crystal & symmetry & functional & result \\
\hline
Be1 Hg1 Te3 Zn1 & Imm2, #44 & GAM & average volume per atom 31 A^3/atom \\
C1 Hf1 V1 & Pmn2$_{1}$, #31 & r2SCAN+SOC & average volume per atom 13 A^3/atom \\
Cs2AuAs & Cmcm & evGW0@r2SCAN & calculated minimum direct band gap 1.869 eV \\
K2 S2 Se2 Sn1 Th1 & P2/m, #10 & GGA-PBEsol & direction-averaged optical dielectric constant 6.378; long-wavelength index of refraction (isotropic average) 2.526 \\